Calculated properties

Li3TaSeS3 (R3m, no. 160) was studied in r2SCAN+rVV10, where its nearest-neighbour bond length d(Ta–S) equals 2.27 Å, its nearest-neighbour bond length d(Ta–Se) equals 2.40 Å and its nearest-neighbour bond length d(Li–S) equals 2.48 Å.
Within DFT (r2SCAN), Y5ScS6 (C2/m, no. 12) is found to have a nearest-neighbour bond length d(Sc–S) of 2.67 Å and a nearest-neighbour bond length d(Y–S) of 2.74 Å.
Ra3Te2Se (P-3m1, no. 164) was studied in r2SCAN+rVV10, where its nearest-neighbour bond length d(Ra–Se) equals 3.45 Å and its nearest-neighbour bond length d(Ra–Te) equals 3.58 Å.
Within DFT (r2SCAN), Zr3PdPt2Ga2Al (Amm2) is found to have a nearest-neighbour bond length d(Pd–Al) of 2.55 Å, a nearest-neighbour bond length d(Pd–Ga) of 2.60 Å, a nearest-neighbour bond length d(Pt–Al) of 2.66 Å and a nearest-neighbour bond length d(Zr–Pt) of 2.80 Å.
Within DFT (r2SCAN), Sr2AgGe3 (Fmmm, no. 69) is found to have a Ge–Ge nearest-neighbor distance of 2.46 Å, a nearest-neighbour bond length d(Ag–Ge) of 2.54 Å, a nearest-neighbour bond length d(Sr–Ge) of 3.36 Å and a nearest-neighbour bond length d(Sr–Ag) of 3.42 Å.
Cs3KMn2Br8 (P-3m1, no. 164) was studied in r2SCAN+U+rVV10, where its nearest-neighbour bond length d(Mn–Br) equals 2.44 Å, its nearest-neighbour bond length d(K–Br) equals 3.07 Å and its nearest-neighbour bond length d(Cs–Br) equals 3.43 Å.
Within DFT (r2SCAN), CaIrZnSn (Amm2) is found to have a nearest-neighbour bond length d(Ir–Zn) of 2.62 Å, a nearest-neighbour bond length d(Ir–Sn) of 2.65 Å and a nearest-neighbour bond length d(Ca–Ir) of 2.84 Å.
Ag2BiAlS4 (Pmn21) was studied in DFT (r2SCAN), where its nearest-neighbour bond length d(Al–S) equals 2.23 Å, its nearest-neighbour bond length d(Ag–S) equals 2.54 Å and its nearest-neighbour bond length d(Bi–S) equals 2.60 Å.